Calculated properties

* In$_5$Sr (P6/mmm): DFT (PBEsol) resistivity from phonons at 300 K (in the basal plane) 26.02 μΩ cm, resistivity from phonons at 300 K (along c) 57.71 μΩ cm, electron-phonon coupling constant λ 0.956, electrons' mean free path at 300 K 4.675 nm
* K3VO4 (I-42m), +2% biaxial strain in the (001) plane: r2SCAN meta-GGA calculated band gap 4.14 eV